Calculated properties

trigonal SrZrCu2Zn2 in P-3m1
functional: PBEsol
B_0: 67 GPa

tetragonal V2Co3Al in P4/mmm
functional: PBEsol
B_0: 206 GPa

tetragonal Sc4PtIr3 in I4/mmm
functional: PBEsol
B_0: 174 GPa

K2InI5 in C2
functional: PET-MAD-S 1.6 (machine-learned potential)
B_0: 7 GPa

CaZn2Cu4 in I4/mmm
functional: PET-OMAD-S (machine-learned potential)
B_0: 93 GPa

monoclinic KRbMgZn2Se4 in Cm
functional: PBEsol
B_0: 30 GPa

Y2Co3Ge in R-3m
functional: PBEsol
B_0: 138 GPa

cubic NaBaSrO6I in F-43m
functional: MACE-MPA-0 (machine-learned potential)
B_0: 78 GPa

tetragonal Zr3MoRu2 in P4/mmm
functional: PBEsol
B_0: 187 GPa

rhombohedral CdMg2S2Se in R3m
functional: PET-OMAD-S (machine-learned potential)
B_0: 53 GPa

monoclinic Rb2CN2 in C2/m
functional: PBEsol
B_0: 29 GPa

monoclinic Sr2Zn4AlInSi2 in C2
functional: MACE-MPA-0 (machine-learned potential)
B_0: 55 GPa

tetragonal BaEu4Sc in P4/mmm
functional: PBEsol
B_0: 17 GPa

trigonal ordered Ta0.5Nb0.5Mo2 in P-3m1
functional: PBEsol
B_0: 252 GPa

tetragonal In2Al2AsSb3 in P-4m2
functional: PET-OMAD-S (machine-learned potential)
B_0: 49 GPa

trigonal SnInPSe in P3m1
functional: rev-vdW-DF2
B_0: 31 GPa